Computed values

When a defect pair of Y substituting for Hf and Y substituting for Hf in HfO₂ in Pca2₁, No. 29 (charge -1, spin 1/2, about C1 symmetry, nucleus: O with 2 Hf at 2.12 to 2.15 Å, 1 O at 2.37 Å and 1 Y at 2.38 Å, with the most spin) is calculated with r2SCAN on HSE06 geometries (remark: this charge is never the stable one; the electron may be partly the host's own; in a test radical the isotropic part was over 25% off the all-electron value), the a_iso(¹⁷O) is -77.5 MHz and the anisotropic part b of the ¹⁷O hyperfine interaction (A∥ = a_iso + 2b) is -90.4 MHz.
We ran PBEsol on HSE06 geometries on interstitial Ir in alpha-Al₂O₃ in R3̄c, No. 167 (charge 0, spin 1/2, about C1 symmetry, nucleus: O with 3 Al at 1.81 to 1.98 Å and 1 Ir at 2.05 Å, 2.05 Å from the atom with the most spin) (remark: this charge is never the stable one) and found that its a_iso(¹⁷O) is -24.8 MHz, its anisotropic part b of the ¹⁷O hyperfine interaction (A∥ = a_iso + 2b) is -10.8 MHz, its ¹⁷O quadrupole coupling constant is 2.75 MHz and its atomic spin population (Voronoi partitioning) is 0.072 electrons.